First-principles data

Calculations on Ti at a substitutional site in diamond cubic silicon (charge -1, spin 1/2, about D2d symmetry, nucleus: Si with 4 Si at 2.33 to 2.36 Å, 3.89 Å from the atom with the most spin, mean of 8 alike) with r2SCAN on HSE06 geometries (remark: sensitive to the k-mesh; the isotropic part lacks core polarization) yield a ²⁹Si isotropic hyperfine coupling constant of -37.4 MHz and an anisotropic ²⁹Si hyperfine constant b (A∥ = a + 2b) of -0.38 MHz.